DFT (PBEsol) gives monoclinic GaYO3 (No. 12) an average nearest-neighbor distance at the 7-coordinate Y site of 2.305 angstrom.